Simulation summary

1. Re_Ru in a-Ru<sub>50</sub>Ti<sub>50</sub>, mean over sites: RPBE on r²SCAN geometries (remark: not checked against measurements; a learned potential made the glass; sites were chosen for an easy hop of the host's atom) impurity–vacancy binding energy with a neighboring V_Ru (positive values mean attraction) -0.04 eV, ΔE‡ for the hop into a neighboring Ru vacancy 0.69 eV
2. non-crystalline In–Ga–Zn oxide with [In]:[Ga]:[Zn] = 1:2:1, Zn atom (neighbours O at 1.86, 1.96, 1.97 and 2.11 Å; nearest metal Zn at 2.68 Å; 3.55 Å from the defect) at interstitial H (charge +1; as a hydroxyl; nearest metals Ga at 2.3 Å, In at 2.6 Å, Ga at 2.8 Å, Ga at 2.8 Å and Ga at 2.9 Å): r2SCAN (remark: not checked against measurements; a learned potential made the glass; without the cell's charged background, about 0.2 eV higher per unit of positive charge; with the core hole its sign may differ) initial-state chemical shift of the Zn 1s binding energy from its mean in the defect-free film 0.49 eV, Zn 1s binding energy shift in the initial-state approximation, relative to the same atom without the defect 0.61 eV
3. OsAl in Pm-3m, Rh migration by the vacancy mechanism, on Al's site, paired with a vacancy of Al: RPBE on r²SCAN geometries (remark: the same calculation in r2SCAN missed its lab check; a lower, disordered structure isn't counted; an upper bound) activation energy of diffusion at a fixed vacancy concentration 3.35 eV
4. AlH<sub>2</sub>(CH<sub>3</sub>)* → AlH(CH<sub>3</sub>)* + H* on the Al-terminated NiAl(100) surface: r²SCAN+rVV10//rev-vdW-DF2 (remark: this method puts whole depositions too far uphill) reaction energy with each species adsorbed separately -0.11 eV
5. the transition state of the gas-phase ligand exchange V(N(CH3)2)4 + AlH3 → VH(N(CH3)2)3 + AlH2(N(CH3)2), doublet path, step 1 of 2: ωB97X-D3(BJ) Al–N separation for the bond created by the reaction 3.55 angstrom, MBO(Al–N) for the bond formed during the reaction 0.04
6. the gas-phase protolysis WO2(NH2)Cl + NH3 → WO2(NH2)2 + HCl: transition-state theory with Eckart tunneling on CCSD(T)//ωB97X-D3(BJ) (remark: the same calculation in ωB97M-V missed its lab check on rates; its basis overbinds saddles with such heavy atoms, so the barrier is probably too low) log10(k<sub>∞</sub>/cm³ molecule⁻¹ s⁻¹) at 100 °C -21.8, log10(k<sub>∞</sub>/cm³ molecule⁻¹ s⁻¹) at 200 °C -20.0, log10(k<sub>∞</sub>/cm³ molecule⁻¹ s⁻¹) at 300 °C -18.8, log10(k<sub>∞</sub>/cm³ molecule⁻¹ s⁻¹) at 400 °C -18.0
7. gaseous ZnCl(NSi2H6), name: chloro(disilylamido)zinc: G0W0@ωB97X-D3(BJ)//ωB97X-D3(BJ) binding energy of occupied level 1, counted from the highest, with levels of like energy grouped 10.1 eV
8. single Ta impurity on a subsurface Ni site 1.7 Å deep in ferromagnetic Ni(100): BEEF-vdW on rescaled rev-vdW-DF2 geometries (remark: the same calculation in rev-vdW-DF2 missed its lab check on pure metals) incorporation energy of Ta in place of Ni with respect to crystalline Ta and ferromagnetic crystalline Ni -1.10 eV, solute segregation energy (zero at the corresponding site 5.2 Å deep, negative where this site is more stable) -0.20 eV
9. freestanding (001)-oriented tetragonal Hf<sub>0.5</sub>Zr<sub>0.5</sub>O<sub>2</sub> (P42/nmc) thin film with a thickness of 8 cation layers, indexed on a 3.6 × 3.6 × 5.2 Å cell, Hf and Zr in alternate planes, with 2 H2O taken up on each face per 26 Å² cell: r²SCAN+rVV10 (remark: not checked against measurements) E(parent bulk) − E(monoclinic P21/c bulk) 94.5 meV per cation
10. In2O3 (Ia-3) with Te on 3.12% of the In sites (9.5×10²⁰ cm⁻³), periodic array of neutral dopants, site beside 6 O, at the undoped r2SCAN lattice, site symmetry 3, no spin-orbit coupling: LAK on r²SCAN geometries (remark: not checked against measurements) calculated host E<sub>g</sub> without dopants 1.913 eV
11. cubic In<sub>2</sub>O<sub>3</sub>, F in an interstitial position complexed with Ga at the In position, in its lowest form at each charge: HSE06 (remark: the supercell may bias an open shell's anisotropy; not checked against measurements) Fermi level above E<sub>V</sub> at which the stable charge state changes between 0 and -1, for a hydrostatic volume change of -1.5% 1.165 eV, Fermi level above E<sub>V</sub> at which the stable charge state changes between 0 and -1, for a hydrostatic volume change of +1.5% 1.204 eV, ε(0/-1) − E<sub>VBM</sub> at -2% (001) biaxial strain, lowest-energy orientation 1.163 eV, ε(0/-1) − E<sub>VBM</sub> at +2% (001) biaxial strain, lowest-energy orientation 1.234 eV, Fermi level above E<sub>V</sub> at which the stable charge state changes between 0 and -1, for the lowest-energy defect orientation at -1% strain under uniaxial stress along [110] 1.184 eV, Fermi level above E<sub>V</sub> at which the stable charge state changes between 0 and -1, for the lowest-energy defect orientation at +1% strain under uniaxial stress along [110] 1.208 eV
12. clean AlN(0001)-2×2 with Al adatoms, reaction AsH3(g) → AsH2* + H* (dissociative adsorption; AsH2 goes to the Al rest atom and H to the Al adatom) at an adatom and the nearest rest atom (bare Al and bare Al), 1.00 nm² cell: rev-vdW-DF2//r²SCAN+rVV10 (remark: r2SCAN+rVV10 missed its lab check on barriers; one fragment hasn't reached its own site) E(TS) − E(adsorbed reactants) 0.46 eV, energy of the transition state with respect to the infinitely separated reactants -0.56 eV